{"compound": "Mg on Ge(110)", "method": "r2SCAN with HSE06 band edges", "n-type SBH [eV]": 0.576, "p-type SBH [eV]": 0.0767}
{"compound": "cubic V3Ge(100)/A-type Nd2O3(0001) interface, lattice match 2", "method": "r2SCAN+rVV10", "remark": "this method failed a lab check: work of separation", "work of separation per unit area [J/m²]": 2.01}
{"compound": "orthorhombic Ta3S2(010)/orthorhombic GeSe(001) interface", "method": "r2SCAN+rVV10", "shortest interatomic distance across the interface [angstrom]": 2.74, "interface dipole Δ [eV]": 0.333}
{"compound": "SiO2(110) [I-42d]/orthorhombic Si2CN4(100) interface", "method": "r2SCAN+rVV10", "work of separation per unit area [J/m²]": 1.01, "shortest interatomic distance across the interface [angstrom]": 1.62, "interface dipole Δ [eV]": 0.260}
{"compound": "baddeleyite-structured HfO2(001)–Mo(110) interface", "method": "r2SCAN+rVV10", "interface spacing [angstrom]": 1.51}
{"compound": "cubic CeO2(111)/orthorhombic Ag3PSe4(010) interface", "method": "r2SCAN+rVV10", "work of separation per unit area [J/m²]": 0.599, "shortest interatomic distance across the interface [angstrom]": 2.26, "interface dipole Δ [eV]": -0.749}
{"compound": "α-Ge3N4(10-10)/cubic NaCl(100) heterointerface", "method": "r2SCAN+rVV10 with HSE06 band edges", "valence band lineup (film measured from the substrate) [eV]": 1.79, "conduction band lineup (film measured from the substrate) [eV]": -1.07}
{"compound": "cubic CsPbF3(110)/trigonal SiO2(10-11) heterointerface, lattice match 2", "method": "r2SCAN+rVV10 with HSE06 band edges", "valence band lineup (film measured from the substrate) [eV]": 3.82, "conduction band lineup (film measured from the substrate) [eV]": -1.28}
{"compound": "P21/c La2Si2O7(011) on P-4m2 AlGaAs2(112) [zincblende (110)]", "method": "r2SCAN+rVV10 with HSE06 band edges", "valence band lineup (film measured from the substrate) [eV]": -2.67, "conduction band lineup (film measured from the substrate) [eV]": 2.53}
{"compound": "fcc Pd(100)/orthorhombic SrSnO3(010) interface", "method": "r2SCAN+rVV10", "remark": "this method failed a lab check: work of separation", "work of separation per unit area [J/m²]": 1.93}
{"compound": "tetragonal SrMoO4(001)/hexagonal ZnO(11-20) heterointerface", "method": "r2SCAN+rVV10 with HSE06 band edges", "valence band lineup (film measured from the substrate) [eV]": -1.34, "conduction band lineup (film measured from the substrate) [eV]": 1.32}
{"compound": "trigonal TiTe2(0001)/cubic AlAs(110) interface", "method": "r2SCAN+rVV10", "remark": "this method failed a lab check: work of separation", "work of separation per unit area [J/m²]": 0.251}
{"compound": "IrSr on amorphous HfO2", "method": "DFT (r2SCAN)", "remark": "a learned potential made the glass", "metal work function after separation from the dielectric [eV]": 2.58, "unrelaxed work of separation [J/m²]": 2.56}
{"compound": "monoclinic HfSe3(001)/cubic ScNiSb(110) interface", "method": "r2SCAN+rVV10", "work of separation per unit area [J/m²]": 1.02, "shortest interatomic distance across the interface [angstrom]": 2.40, "interface dipole Δ [eV]": 0.687}
{"compound": "I4/mcm TiSb2(101) on Pnma CaSnO3(001), fit 2", "method": "r2SCAN+rVV10", "remark": "this method failed a lab check: work of separation", "work of separation per unit area [J/m²]": 1.62}
{"compound": "In2AsP(001) with a TaSi2 overlayer", "method": "r2SCAN with HSE06 band edges", "remark": "this method failed a lab check: a barrier's change between two contacts on one III–V crystal; this method failed a lab check: a barrier's change between two nitrides or other such compounds on Si or Ge", "n-type SBH [eV]": -0.116, "p-type SBH [eV]": 0.867}
{"compound": "SrO(001)–Ru(0001) interface", "method": "r2SCAN+rVV10", "remark": "this method failed a lab check: a work of adhesion's change between two substrates", "interface separation energy [J/m²]": 0.940, "min(W_sep, 2γ_metal) [J/m²]": 0.944, "θc [degrees]": 135}
{"compound": "trigonal SiTe2(10-10)/hexagonal AlN(10-10) contact", "method": "r2SCAN+rVV10 with HSE06 band edges", "remark": "this method failed a lab check: a barrier's change between two metals on one substrate", "n-type SBH [eV]": 3.07, "p-type SBH [eV]": 2.58}
{"compound": "TiN(001)–Pt3Sn(111) interface", "method": "r2SCAN+rVV10", "θc [degrees]": 75.5, "interface spacing [angstrom]": 2.44}
{"compound": "fcc Cu(100)/tetragonal CuGaSe2(103) contact, lattice match 2", "method": "r2SCAN+rVV10 with HSE06 band edges", "remark": "this method failed a lab check: a barrier's change between two metals on one substrate", "n-type SBH [eV]": 0.552, "p-type SBH [eV]": 0.811, "experiment": "Cu on CuGaSe2: Schottky barrier for holes = 0.6 eV (effective, ideality factor 3.0, I/V)"}
{"compound": "ZrSiO4(100)–In(101) interface", "method": "r2SCAN+rVV10", "remark": "this method failed a lab check: a work of adhesion's change between two substrates", "interface separation energy [J/m²]": 0.560, "min(W_sep, 2γ_metal) [J/m²]": 0.558, "θc [degrees]": 85.4}
{"compound": "PtSi on GaP(110)", "method": "r2SCAN with HSE06 band edges", "remark": "this method failed a lab check: a barrier's change between two contacts on one III–V crystal; this method failed a lab check: a barrier's change between two nitrides or other such compounds on Si or Ge", "n-type SBH [eV]": 1.53, "p-type SBH [eV]": 0.708}
{"compound": "P4mm BaTiO3(110) on Pm-3m BaSnO3(110), fit 2", "method": "r2SCAN+rVV10 with HSE06 band edges", "valence band lineup (film measured from the substrate) [eV]": 0.315, "conduction band lineup (film measured from the substrate) [eV]": 1.02}
{"compound": "P-4m2 HgCdTe2(100) [zincblende (110)] on I-42d CuInS2(110)", "method": "r2SCAN+rVV10 with HSE06 band edges", "valence band lineup (film measured from the substrate) [eV]": 0.177, "conduction band lineup (film measured from the substrate) [eV]": -0.579}
{"compound": "cuprite Cu2O(110)/SiC(110) [F-43m] heterointerface", "method": "r2SCAN+rVV10 with HSE06 band edges", "valence band lineup (film measured from the substrate) [eV]": 0.665, "conduction band lineup (film measured from the substrate) [eV]": 0.393}
{"compound": "Nb3Pt on amorphous HfO2", "method": "DFT (r2SCAN)", "remark": "a learned potential made the glass", "metal work function after separation from the dielectric [eV]": 3.90, "unrelaxed work of separation [J/m²]": 2.95}
{"compound": "Ir(111) on Bi2O3(010) (bismite structure)", "method": "r2SCAN+rVV10 with HSE06 band edges", "n-type SBH [eV]": 1.56}
{"compound": "pyrite-type CuS2(100)/hexagonal Ru(0001) interface, lattice match 2", "method": "r2SCAN+rVV10", "work of separation per unit area [J/m²]": 2.85, "shortest interatomic distance across the interface [angstrom]": 2.25, "contact potential difference Φ(film) − Φ(substrate) [eV]": 0.0886}
{"compound": "tetragonal zirconia-structured HfO2(101)–Rh(111) interface", "method": "r2SCAN+rVV10", "remark": "this method failed a lab check: a work of adhesion's change between two substrates", "interface separation energy [J/m²]": 1.54, "min(W_sep, 2γ_metal) [J/m²]": 1.54, "θc [degrees]": 115}
{"compound": "hexagonal Mo2GaC(0001)/orthorhombic LaYO3(110) interface", "method": "r2SCAN+rVV10", "remark": "this method failed a lab check: work of separation", "work of separation per unit area [J/m²]": 1.87}
{"compound": "P-4m2 InGaP2(100) [zincblende (110)] on Pa-3 PtP2(100), fit 4", "method": "r2SCAN+rVV10", "work of separation per unit area [J/m²]": 1.75, "shortest interatomic distance across the interface [angstrom]": 2.21, "interface dipole Δ [eV]": -0.834}
{"compound": "perovskite PrScO3(100)/tetragonal CuGaSe2(110) interface", "method": "r2SCAN+rVV10", "work of separation per unit area [J/m²]": 1.15, "shortest interatomic distance across the interface [angstrom]": 1.88, "interface dipole Δ [eV]": -1.28}